Crystal; Symmetry; Functional; Result
BaZn11Al; C2/m; r²SCAN; "V_zz at the Ba nucleus 4.45 ×10²¹ V/m²; (V_xx − V_yy)/V_zz at the Ba site 0.16; magnitude of the Ba quadrupole coupling constant 25.4 MHz; highest NQR transition frequency for Ba 12.8 MHz; V_zz at the Al nucleus -0.65 ×10²¹ V/m²; (V_xx − V_yy)/V_zz at the Al site 0.86"
Cs3Np2OCl10; C2/m; r²SCAN+U; "V_zz at the O nucleus 2.70 ×10²¹ V/m²; (V_xx − V_yy)/V_zz at the O site 0.05; magnitude of the O quadrupole coupling constant 1.67 MHz; highest NQR transition frequency for O 0.502 MHz"
Ti3FeRh2Al3; P-62m; r²SCAN; "V_zz at the Ti nucleus 2.91 ×10²¹ V/m²; (V_xx − V_yy)/V_zz at the Ti site 0.37; magnitude of the Ti quadrupole coupling constant 17.4 MHz; highest NQR transition frequency for Ti 3.68 MHz; V_zz at the Fe nucleus 3.29 ×10²¹ V/m²; (V_xx − V_yy)/V_zz at the Fe site 0.01"
V5Ru2Ir; I4/mmm; r²SCAN; "V_zz at the Ru nucleus -0.48 ×10²¹ V/m²; (V_xx − V_yy)/V_zz at the Ru site 0.00; magnitude of the Ru quadrupole coupling constant 5.33 MHz; highest NQR transition frequency for Ru 1.60 MHz"
Ru2RhAl3; P4/mmm; r²SCAN; "V_zz at the Ru nucleus 1.03 ×10²¹ V/m²; (V_xx − V_yy)/V_zz at the Ru site 0.00; magnitude of the Ru quadrupole coupling constant 11.5 MHz; highest NQR transition frequency for Ru 3.44 MHz; V_zz at the Rh nucleus -2.43 ×10²¹ V/m²; (V_xx − V_yy)/V_zz at the Rh site 0.00"
K2PbUBr8; P2/m; r²SCAN+U; "V_zz at the K nucleus 1.52 ×10²¹ V/m²; (V_xx − V_yy)/V_zz at the K site 0.56; magnitude of the K quadrupole coupling constant 2.21 MHz; highest NQR transition frequency for K 1.16 MHz; V_zz at the Pb nucleus -38.1 ×10²¹ V/m²; (V_xx − V_yy)/V_zz at the Pb site 0.23"
Ti2BiS; R3m; r²SCAN; "V_zz at the Bi nucleus -26.2 ×10²¹ V/m²; (V_xx − V_yy)/V_zz at the Bi site 0.00; magnitude of the Bi quadrupole coupling constant 267 MHz; highest NQR transition frequency for Bi 44.6 MHz; V_zz at the S nucleus -1.23 ×10²¹ V/m²; (V_xx − V_yy)/V_zz at the S site 0.00"
Sr3AlGe2; Pnma; r²SCAN; "V_zz at the Al nucleus 0.73 ×10²¹ V/m²; (V_xx − V_yy)/V_zz at the Al site 0.07; magnitude of the Al quadrupole coupling constant 2.58 MHz; highest NQR transition frequency for Al 0.774 MHz"